DFT results

In₆AlAs₆P (R3m, #160), -3% equibiaxial strain in (0001), other strain components zero; HSE; computed smallest direct gap 0.979 eV; energy relative to the unstrained cell 25.78 meV/atom; mean in-plane stress, positive in tension -5.361 GPa
AgMn2SbTe4 (I-42m); HSE (remark: not the ground state); computed band gap 0.9 eV
GeSi₄C₅ (Cm, #8); HSE06@PBE; computed band gap 2.3 eV
Ni3Sn2Bi (Cmcm); PET-OMat-S (machine-learned potential); bulk modulus 104 GPa
Cs₂YScSe₄ (P-3m1, #164), +3.6% biaxial strain parallel to (11-20); GGA-PBEsol; energy relative to the unstrained cell 18.39 meV/atom; mean in-plane stress, positive in tension 2.693 GPa
SrAu₂GaAl (I-4m2, #119), keeping the SrPt₂GaAl lattice; OFR2; density of states within about 0.2 eV of the Fermi level 0.468 states/eV per atom
InGa4P4Sb (Imm2); HSE; computed band gap 0.9 eV
MgLa₂CoCu (P4/mmm, #123); HSE; computed band gap 0.0 eV
ZrSeTe (I2₁2₁2₁, #24), +1% [010] uniaxial strain, lateral dimensions fixed; HSE; computed smallest direct gap 2.128 eV; median energy of the optical transitions 4.678 eV; energy relative to the unstrained cell 0.148 meV/atom; uniaxial stress, positive in tension 0.166 GPa
Li2CuAsS4 (Pc); PET-MAD-S 1.6 (machine-learned potential); lowest optical phonon at the zone centre (negative if imaginary) 65.86 cm⁻¹
Ag₃RhCo₆ (P3m1, #156), keeping the Ir₃RhCo₆ lattice; r²SCAN; computed band gap 0.0 eV
Ga₂Si₄O₁₁ (P-1, #2); rev-vdW-DF2 (remark: doubtful); hole mass (harmonic mean over directions) 5.621 m_e
SmAsO4 (I41/a), +0.8% biaxial strain in the (001) plane; HSE12; net moment 0.8 μB per atom
LaLiCu₂Ni₂ (P-3m1, #164), +2% biaxial strain parallel to (10-10); r²SCAN; computed band gap 0.0 eV
Zr₃TiAs₄ (P3m1, #156); rSCAN; density of states within about 0.2 eV of the Fermi level 0.354 states/eV per atom
CaHfS3 (R-3); vdW-DF2 (remark: doubtful: it includes the strain energy of another functional's geometry); energy of formation -2.1 eV per atom